DFT results

Calculations on Ta2TiCr3P3 (Amm2) with optB88-vdW yield a volume of 13.2 Å³ per atom.
With BEEF-vdW, we obtain for a neutral missing Au atom (site 3 of 3) in intermetallic PdAu5In2 (Pbam) (32 atoms/cell) a DOS near EF (about ±0.4 eV) of 0.347 states/eV per atom.
With PBEsol+DMFT, we obtain for BaPb3Ti2Nb2O12 (I4mm) a largest long-lived d-shell local moment in the paramagnetic state of 0.155 μB, a highest instantaneous on-site magnetic moment of the d electrons of 1.449 μB and a quasiparticle mass enhancement of 1.236.
With MACE-MPA-0 (machine-learned potential), we obtain for the (100) surface of Pd7GaAs2 (I4/mmm) (7.9 Å film) a γ_surf of 0.97 J m-2.
Calculations on Bi on the Si site (site 1 of 3) in cobalt hafnium zirconium silicide Co6HfZr2Si6 (I4/mmm) (4.17% Bi doping) with DFT-PBEsol yield a DOS near EF (about ±0.4 eV) of 0.597 states/eV per atom.
With DFT-HSE06, we obtain for CaPbHgO2Cl2 (Cm) a unit-cell parameter a of 12.07 Å, a lattice parameter b of 3.751 Å, a c-axis lattice parameter of 7.707 Å, a mass density of 6.185 g/cc, a mean nearest-neighbor separation of 2.377 Å and a Pb–neighbour distance averaged over the 3 closest atoms of 2.343 Å.
Calculations on the (100) surface of Hf3P (I-4) (10.6 Å film) with optB88-vdW yield an E_vac − EF of 3.72 eV.
Calculations on N on the O site (4-fold site) in NaMnGe2O6 (C2/c) (4.17% N doping) with DFT-HSE06 yield a unit-cell parameter a of 9.886 Å, a lattice parameter b of 8.733 Å, a c-axis lattice parameter of 5.600 Å, a doped-site bond distance d_avg, averaged over the 2 nearest neighbours of 1.854 Å and a per-atom volume change ΔV/V0 of -0.944 %.
Calculations on a slab cut parallel to the (110) plane of intermetallic Ta4VMo (thickness ~9 Å, Nb replacing the outermost V atoms) with DFT-r2SCAN yield a calculated Eg of 0.00 eV.
Calculations on Bi on the Mo site (site 4 of 4) in Mo2S3Te (Pmm2) (on 1 of 8 sublattice sites) with vdW-DF-C09 yield a calculated E_gap (HOMO-LUMO) of 0.000 eV.
Calculations on a neutral interstitial H atom in intermetallic Hf9TiIn2 (P4/mmm) (24-atom cell, chemical potentials of the pure elements) with DFT-HSE06 (remark: doubtful: it includes the strain energy of another functional's geometry) yield a formation energy E_f of -0.75 eV.
Calculations on a (0 1 0)-oriented surface of tantalum molybdenum nitride TaMoN (Cm) (5.9 Å thin film) with DFT-PBEsol yield an E_vac − EF of 4.01 eV.
Calculations on Fe on the Rh site in intermetallic V7Rh (Im-3m) (on 1 of 4 sublattice sites) with DFT-r2SCAN yield a substitution energy E_sub of 1.23 eV.
With DFT-HSE06, we obtain for a neutral missing Hg atom (site 1 of 2) in mercury zinc sulfide HgZn2S3 (R3) (24-atom cell, chemical potentials of the pure elements) (remark: doubtful: it includes the strain energy of another functional's geometry) a formation energy E_f of 3.65 eV.
With DFT-r2SCAN, we obtain for a neutral interstitial O atom in SnGeSi12 (R3m) (56-atom cell, chemical potentials of the pure elements) a formation energy E_f of -2.80 eV.
Measurements on undoped Ag2WO4 (β) find an optical gap of 2.93 eV (powder, UV-vis diffuse reflectance). Calculations on Cd substituting for Ag (site 3 of 4) in Ag2WO4 (Pnnm) (1 in 16) with AM05 yield a calculated width of the largest electronic gap close to EF of 1.114 eV and a calculated E_gap (HOMO-LUMO) of 0.000 eV.
Calculations on intermetallic ZrTa3Ga2 (Fmm2) with PET-OMAD-S (machine-learned potential) yield a ΔHf of -0.31 eV per atom.
With MACE-MPA-0 (machine-learned potential), we obtain for Nb4V2C3 (P31m) (remark: without LO-TO splitting) a highest-frequency Γ mode without LO–TO splitting of 609 cm-1.
With DFT-PBEsol, we obtain for the yttrium zirconium oxide Y4Zr3O12 (P-1) a hole effective mass (harmonic mean over directions) of 1.892 m₀.
With DFT-HSE06, we obtain for a (11-20)-oriented surface of MgTlO6I (P312) (7.8 Å thin film) an ionization potential (IP) of 8.43 eV.
Calculations on a neutral missing Zr atom in zirconium manganese aluminum silicide Zr3MnAl3Si2 (P-62m) (27-atom cell, chemical potentials of the pure elements) with DFT (LDA) (remark: doubtful: it includes the strain energy of another functional's geometry) yield a formation energy E_f of 3.68 eV.
Calculations on N on the O site (3-fold site) in vanadium oxide V2O5 (C2/m) (on 1 of 20 sublattice sites) with MS-B86bl yield a net spin magnetisation per cell of 1 μB and a max. atomic spin moment ms of 0.564 μB.
Calculations on intermetallic CoPt5 (Cmmm) with DFT-PBEsol yield a lowest Γ-point phonon frequency excluding acoustic modes (imaginary reported as negative) of 100.4 cm-1.
With rev-vdW-DF2, we obtain for the iron gallium germanide Fe5GaGe2 (I4/mmm) a DOS near EF (about ±0.4 eV) of 0.836 states/eV per atom, a spin polarisation of the electronic states near the Fermi level of 3.65 % and a max. atomic spin moment ms of 2.355 μB.